rev-vdW-DF2 predicts that surface-bound atomic nitrogen on molybdenum (111) (lowest-energy site at a coverage of 1.9 N/nm²) has a smallest of the three nitrogen vibration frequencies in the rigid-lattice approximation of 344 cm⁻¹, a second lowest of the three N normal-mode frequencies in a rigid host of 445 cm⁻¹ and a frozen-host frequency of the hardest of the three vibrational modes of the nitrogen atom of 487 cm⁻¹.
rev-vdW-DF2 gives subsurface N_i in Rh(100) (1.7 N nm⁻², minimum-energy subsurface site no deeper than 2.15 Å) a smallest of the three nitrogen vibration frequencies in the rigid-lattice approximation of 458 cm⁻¹, a second lowest of the three N normal-mode frequencies in a rigid host of 594 cm⁻¹ and a frozen-host frequency of the hardest of the three vibrational modes of the nitrogen atom of 610 cm⁻¹.
rev-vdW-DF2 predicts that Ta(110) with N at the transition state for inward diffusion (N coverage 1.6 atoms/nm², between the most stable subsurface sites at depths of up to 2.15 Å and 2.15–4.3 Å) has a vibrational wavenumber of N in the frozen host (lower of two modes normal to the path) of 567 cm⁻¹ and a vibrational wavenumber of N in the frozen host (upper of two modes normal to the path) of 590 cm⁻¹.
r2SCAN gives a single N atom inserted into amorphous Ru$_{50}$Ta$_{50}$ (in one cell, at the highest saddle of the easiest endless path, with nearby atoms Ta 1.97, Ta 2.00, Ta 2.04, Ru 2.19 Å away) (remark: a learned potential made the glass; no mode is imaginary here, as the unstable one also moves the host) a lowest of the three local vibrational mode (LVM) frequencies of N in the frozen host of 41 cm⁻¹, a middle of the three N normal-mode frequencies in a rigid host of 498 cm⁻¹ and a N vib. freq. (highest of 3, fixed host) of 735 cm⁻¹.
rev-vdW-DF2 gives N* on Al-terminated RuAl(100) (least strongly bound atom of the N adlayer (9.8 nm⁻², 7 per cell), lowest-energy site, other adatoms remaining on the surface) a smallest of the three nitrogen vibration frequencies in the rigid-lattice approximation of 360 cm⁻¹, a second lowest of the three N normal-mode frequencies in a rigid host of 382 cm⁻¹ and a frozen-host frequency of the hardest of the three vibrational modes of the nitrogen atom of 927 cm⁻¹.
r2SCAN gives an extra N atom in amorphous Ta36Si14N50 (in one cell, at the most stable site, with nearby atoms Si 1.72, Ta 2.01, Ta 2.08, Ta 2.21 Å away) (remark: a learned potential made the glass) a lowest of the three local vibrational mode (LVM) frequencies of N in the frozen host of 458 cm⁻¹, a middle of the three N normal-mode frequencies in a rigid host of 609 cm⁻¹ and a N vib. freq. (highest of 3, fixed host) of 865 cm⁻¹.
rev-vdW-DF2 gives W(110) with N at the transition state for inward diffusion (1.8 nitrogen atoms nm⁻², on the path linking the energetically preferred surface and subsurface (to 2.15 Å depth) positions) a vibrational wavenumber of N in the frozen host (lower of two modes normal to the path) of 580 cm⁻¹ and a vibrational wavenumber of N in the frozen host (upper of two modes normal to the path) of 685 cm⁻¹.
rev-vdW-DF2 gives subsurface N_i in IrSi(011) (Si termination) (axes b < a < c, 1.3 N atoms/nm², most stable site up to 2.15 Å deep) a smallest of the three nitrogen vibration frequencies in the rigid-lattice approximation of 502 cm⁻¹, a second lowest of the three N normal-mode frequencies in a rigid host of 602 cm⁻¹ and a frozen-host frequency of the hardest of the three vibrational modes of the nitrogen atom of 758 cm⁻¹.